DFT results

1. tetragonal Al2BeSiN4 (I-42m, #121), Mn_Al: r2SCAN with HSE06 band edges transition level above valence band (0/-1) 2.98 eV, transition level below conduction band (0/-1) 1.71 eV